Simulation summary

[PBEsol] WC-type niobium nitride, S incorporated on the N sublattice (SN), dopant: S, 5.56%: lattice parameter a = 2.957 Å, c-axis length = 2.879 Å, average distance from the dopant site to its 6 nearest neighbors = 2.331 Å, ΔV_atom/V_atom = 2.402 %
[r2SCAN] AlIn3Cu4O8 (space group P2/m), Zn incorporated on the Cu sublattice (ZnCu) (site 2 of 2), dopant: Zn, 25%: lattice parameter a = 5.606 Å, lattice parameter b = 3.183 Å, c-axis length = 11.80 Å, average distance from the dopant site to its 2 nearest neighbors = 1.937 Å, ΔV_atom/V_atom = 1.854 %
[PBEsol] calcium chloride (space group Fm-3m): computed direct gap Eg,dir = 4.704 eV; vs measured: CaCl2 (Pnnm): band gap = 10.5 eV (single crystal, XPS and quantum yield)
[PBE] Pt3PdSi2 (space group C222), neutral Pt vacancy (site 3 of 3), 24-atom cell (remark: doubtful: the result may have an error that comes from the set-up or the analysis): mean radial displacement of the defect's first coordination shell (positive outward) = -0.029 Å
[PBE] SnSi2CGe2 (space group Imm2) (remark: doubtful: it includes the strain energy of another functional's geometry): heat of formation = 0.4 eV per atom
[r²SCAN+D3(BJ)] BiSb3Se2Te4 (space group Cm), sheet, 1-layer: electron band mass = 0.11 m_e
[rigid-ion Morse (force field)] Ti2Sc2O7 (space group C2/m): volume = 13 Å³ per atom
[LDA] brookite TiO2 (space group Pbca): computed direct gap Eg,dir = 2.224 eV; vs measured: band gap = 3.2 eV (brookite)
[r2SCAN] W3GeSi5 (space group Fmm2): density of electronic states g(E) within roughly 0.4 eV on either side of the Fermi level = 0.111 states/eV per atom
[PET-MAD-S 1.6 (machine-learned potential)] Pt3TaS2Se6 (space group Pm), neutral S vacancy (VS) (next to 3 Pt), 36-atom supercell, elemental reference states (remark: doubtful: it includes the strain energy of another functional's geometry): defect formation enthalpy ΔHf = 2.0 eV
[SCAN] ordered Ge0.75Sn0.25 (space group P3m1), Al incorporated on the Ge sublattice (AlGe) (next to 1 Ge and 3 Sn), 1-in-27 replacement: density of electronic states g(E) within roughly 0.4 eV on either side of the Fermi level = 0.122 states/eV per atom
[LDA] Mn3Fe3Sb2P (space group P-6): density of electronic states g(E) within roughly 0.4 eV on either side of the Fermi level = 0.769 states/eV per atom, spin polarisation in the vicinity of the Fermi level = -40.39 %, maximum site-projected spin moment = 2.912 μ_B
[PET-OMAD-S (machine-learned potential)] Ti3HfBe4Si4 (space group P2/m), Nb incorporated on the Ti sublattice (NbTi) (site 3 of 3), 1-in-6 replacement: ΔE_sub = 0.2 eV
[SevenNet-0 (machine-learned potential)] GaBiO3 (space group R32): K0 = 150 GPa
[PBE] (110) CsCl-type RuTi surface, 6.5 Å thick: density of electronic states g(E) within roughly 0.2 eV on either side of the Fermi level = 0.758 states/eV per atom
[PET-OMat-S (machine-learned potential)] ordered AgCl0.5Br0.5 (space group R-3m): volume = 23 Å³ per atom